Simulation summary

LiZnCl3 (C2/m), sheet, 1 layer | r²SCAN+D3(BJ) | energy of formation -1.6 eV per atom
In4CuMn3 (I4/mmm, #139) | SevenNet-0 (machine-learned potential) (remark: not the ground state) | energy of formation 0.2 eV per atom
Al2GaN3 (I-4m2, #119) | r²SCAN+D3(BJ) | energy of formation -1.3 eV per atom
HgMgS2 (R-3m, #166) | HSE06 hybrid DFT | energy of formation -0.8 eV per atom
In5CN4 (I4/m, #87) | PET-OMAD-S (machine-learned potential) | energy of formation 0.4 eV per atom
CdZn5O6 (Cm) | r2SCAN meta-GGA | energy of formation -1.6 eV per atom
Zn2CdMg2Se5 (I-4m2, #119) | DFT (PBEsol) | energy of formation -0.9 eV per atom
Sn3ZrO8 (Immm, #71) | MACE-MPA-0 (machine-learned potential) | energy of formation -2.2 eV per atom
AlNi3Te4 (I-42m, #121) | DFT-LDA (remark: doubtful: it includes the strain energy of another functional's geometry) | energy of formation -0.1 eV per atom
Co4WMoNb2Ta4 (Amm2, #38) | DFT (PBEsol) | energy of formation -0.2 eV per atom
La5NO2S4 (C2/m) | r2SCAN meta-GGA | energy of formation -2.8 eV per atom
FeZr2Si2 (C2/m, #12) | r2SCAN meta-GGA | energy of formation -0.8 eV per atom